Calculated properties

DFT-PBEsol predicts that Y2Ge2O7 (C2/m, #12) has a lattice constant a of 6.963 Å, a lattice constant b of 9.117 Å and a lattice constant c of 4.958 Å. PBE+D3(BJ) predicts that an ultrathin sheet of BiSbSeTe2 (R3m, #160) (2-layer stack) has a cleavage energy of 0.50 J/m2. DFT-PBEsol gives YGaAl2O6 (R3, #146) an electron effective mass of 0.38 m_e. DFT-PBE predicts that CaCd3 (Pm-3m, #221) (remark: doubtful: it includes the strain energy of another functional's geometry) has a formation energy of -0.22 eV/atom. Measurements on CaCd3 (phase not stated) find a formation enthalpy of -30 kcal/mol (298 K). r2SCAN+D3(BJ)-ATM predicts that a sheet of NbMoSe4 (Pmma) (2 layers) has a work function of 5.68 eV. DFT-PBEsol predicts that Hf5Co4Ni (P4/mmm, #123) has a lattice constant a of 3.104 Å and a lattice constant c of 15.66 Å. DFT-PBEsol gives CrTi3ZrN5 (I4mm, #107) a density of states within about 0.2 eV of the Fermi level of 0.366 states/eV per atom, a spin polarisation near the Fermi level of -11.54 % and a largest spin moment on one atom of 1.992 μB. DFT (LDA) predicts that an ultrathin sheet of rhombohedral Sb2Se3 (R-3m, #166) (2-layer stack) has a cleavage energy of 0.31 J/m2. PW91 gives YIn3N4 (Cmmm) a volume of 13.7 Å³/atom. DFT-PBE gives substitutional B on the Ge site in α-cristobalite GeO2 (P4_12_12, #92) (1 in every 8 substituted) a lattice constant a of 5.022 Å, a lattice constant c of 7.104 Å, a mean distance from the doped site to its 4 nearest neighbours of 1.472 Å and a change in volume per atom of -5.051 %. DFT (r2SCAN) predicts that ZrTiSi2 (Pmn2_1, #31) has a density of states within about 0.4 eV of the Fermi level of 0.339 states/eV per atom. DFT-PBE predicts that the (10-10) facet of NiAs-type CrTe (P6_3/mmc, #194) (t_film = 10.5 Å) has a magnetic moment of 1.86 μB/atom. optB88-vdW predicts that an ultrathin sheet of PtPBr (P3m1, #156) (3-layer stack) (remark: doubtful) has an electron affinity of 4.77 eV. PET-OMat-S (machine-learned potential) predicts that the (010) facet of InGaPAs (Pm, #6) (t_film = 18.3 Å) has a surface energy of 0.52 J/m2. DFT-PBE predicts that Hf3TiO8 (C222) (remark: doubtful: it includes the strain energy of another functional's geometry) has an energy of mixing from TiO2 and HfO2 in the I41/amd structure of 12.57 meV/atom. revPBE gives the (110) facet of 3C-SiC (F-43m, #216) (H-passivated thin film, t = 7.7 Å) an electron affinity of 2.92 eV. rev-vdW-DF2 predicts that an ultrathin sheet of TiPtSe2Te2 (Cm, #8) (3-layer stack) (remark: doubtful) has a work function of 4.85 eV. DFT (r2SCAN) predicts that Li4Ti2SiGeO10 (P-4m2) has a hole mass (harmonic mean over directions) of 1.553 m_e. SevenNet-l3i5+D3(BJ) (machine-learned potential) gives CdZn3O4 (P3m1, #156) a volume of 13.2 Å³/atom. DFT (LDA) gives the neutral C self-interstitial in WTi3C4 (R-3m, #166) (32 atoms per supercell, pure elements as reference) (remark: doubtful: it includes the strain energy of another functional's geometry) a formation energy of 4.18 eV. MACE-MPA-0 (machine-learned potential) predicts that IrNiGeSi (Pmm2, #25) has a volume of 13.5 Å³/atom. DFT-PBE predicts that the (110) facet of Ni3Zn2Ga (P4/mmm, #123) (t_film = 3.9 Å) has a surface energy of 1.38 J/m2. DFT-PBEsol predicts that an ultrathin sheet of Sn2Ge2SeS7 has an energy of mixing from SnGeSe4 and SnGeS4 as such sheets of 0.633 meV/atom. DFT (r2SCAN) predicts that a neutral O monovacancy in stishovite (SiO2) (24-atom supercell, Si-rich conditions) (remark: doubtful: it includes the strain energy of another functional's geometry) has a formation energy of 2.60 eV.